Calculated properties

Task: estimate the B3LYP-D4/C-PCM result for the aqueous cleavage of the Si-O bond of Si(OSiH3)2(O⁻)-OSiH3 (a cluster model of SiO2 in an alkali) by acid hydrolysis with H3O⁺ (associative pathway, 3 additional explicit waters, etchant concentration 1 mol/L) (remark: this method missed its lab check).
Answer: Gibbs free energy rise ΔG (25 °C, between the two barrier-defining points of ωB97M-V) 82.3 kJ/mol

Q: What does HSE06 give for Al on Si's site next to O on N's site in Si2N2O in Cmc21 (charge -1, spin 1/2, about C1 symmetry, nucleus: N with 3 Si at 1.73 to 1.74 Å, 2.73 Å from the atom with the most spin) (remark: this charge is never the stable one)?
A: The ¹⁴N principal hyperfine coupling constant (smallest in magnitude) is 5.50 MHz, the intermediate-magnitude principal value of the ¹⁴N hyperfine tensor is 5.52 MHz, the largest-magnitude principal component of the nitrogen-14 hyperfine interaction is 12.2 MHz and the core-polarization contribution to the ¹⁴N isotropic hyperfine coupling constant is -1.95 MHz.

Task: estimate the r²SCAN ΔSCF result for an In atom (neighbours O at 2.10, 2.12, 2.13, 2.19, 2.22 and 2.45 Å; nearest metal Ga at 3.02 Å) in amorphous In-Ga oxide (In:Ga = 1:1) (defect-free, quenched sample 5) (remark: not checked against measurements; a learned potential made the glass).
Answer: XPS chemical shift ΔE_b of the In 3d level relative to its mean in the defect-free film -0.05 eV

Task: estimate the HSE06-D3//r²SCAN+rVV10 result for ZrCp(NMe2)3 adsorbed on a free monolayer of WS2 (0.72 intact molecules per nm²) (remark: not checked against measurements).
Answer: E_slab+ads − E_slab − E_ads,free -1.13 eV

Q: What does RPBE give for V in #229 ([100] tensile deformation with full transverse and shear relaxation) (remark: not checked against measurements; in r2SCAN an instability sets in before the peak)?
A: The engineering tensile strain at peak stress is 17.5 %.

Task: estimate the RPBE//r²SCAN+rVV10 result for the ligand transfer F* + BCl3 → Cl* + BFCl2, which hands Cl to a top Al atom (originally bonded to 2 O and 2 F; already with 2 Cl in place of as many F) on fluorinated alpha-Al2O3(0001), 10.2 F/nm² (in-plane supercell area: 1.37 nm2) (remark: not checked against measurements; the ligand ends on another atom; the starting surface has a lower form).
Answer: E_rxn, isolated reactants to isolated products -0.28 eV

Q: What does RPBE on r²SCAN+rVV10 geometries give for a shorted capacitor of polar (Pca21) Hf0.5Zr0.5O2 (001) between W(110) electrodes (8 cation planes thick, ordered alloy, bcc W strained to fit the film, single domain, polarization counted from cubic fluorite, with Ge in place of all the outermost cations at its top interface, at the bottom electrode) (remark: the same calculation in r2SCAN+rVV10 missed its lab check; an interface reacted; includes any change in the interface's bonding)?
A: The switching-induced shift of the electron injection barrier (P away from minus toward the electrode) is -0.54 eV.

Q: What does rev-vdW-DF2//r²SCAN+rVV10 give for the reaction CoCp(CO)2 → Co(C5H5)(CO)* + CO (neutral ligand's displacement) on α-cristobalite SiO2(101) with 4.9 single silanols per nm² (1.63 nm² cell) (remark: not checked against measurements)?
A: The binding energy before reaction (negative if bound) is -0.69 eV, the energy of reaction between isolated reactants and isolated products is 1.52 eV, the reaction energy at the most stable site found, from separated reactants to separated products is 1.44 eV, the energy of reaction from isolated reactants to adsorbed products, before any product desorbs is 1.20 eV and the desorption energy E_des (gaseous product) is 0.32 eV.

Q: What does r2SCAN give for W at the Ir(111)/3C-SiC(111) coincidence interface with Si-terminated SiC (most compressed Ir site, solute density 1/0.77 nm⁻², coincidence cell 4:3, twist 30°, ε(SiC) = 1.9%, 1.9%) (remark: not checked against measurements; an idealized interface, with no sites tried inside the SiC)?
A: The segregation energy relative to a substitutional site in bulk Ir (negative = favorable segregation) is -0.06 eV.

Task: estimate the DD-PBE0 on HSE06 geometries result for a strontium–tantalum defect pair (Sr_{Hf}–Ta_{Hf}) in HfO2 in #29 (charge -2, spin 1/2, about C1 symmetry, nucleus: Ta with 7 O at 1.90 to 2.30 Å, part of the defect and with the most spin) (remark: the electron may be partly the host's own).
Answer: net spin within the atom's Voronoi cell 0.703 electrons

Task: estimate the rev-vdW-DF2//r²SCAN+rVV10 result for the reaction SiH4(g) + H* → SiH3* + H2(g) (exchange with a surface group; the molecule's Si atom gives one of its own H atoms to the leaving group, and takes the surface's) at a surface Si atom on 4H-SiC(11-20) with an adlayer of H (computational cell spanning 1.07 nm^2) (remark: not checked against measurements).
Answer: initial-state adsorption energy ΔE_ads (negative if energetically favourable) -0.20 eV, E(separated products) − E(separated reactants) 0.09 eV, E(adsorbed products before desorption) − E(separated reactants) 0.09 eV and desorption energy of the gaseous byproduct 0.00 eV

Q: What does r²SCAN on HSE06 geometries give for substitutional platinum on the aluminum site (Pt_{Al}) in AlN (charge 0, spin 3/2, about C3v symmetry, nucleus: N with 3 Al at 1.87 Å and 1 Pt at 2.10 Å, 2.1 Å from the atom with the most spin) (remark: in a test radical the isotropic part was over 25% off the all-electron value)?
A: The ¹⁴N isotropic hyperfine coupling constant is 9.33 MHz and the dipolar hyperfine coupling T of ¹⁴N (A∥ = A_iso + 2T) is 2.93 MHz.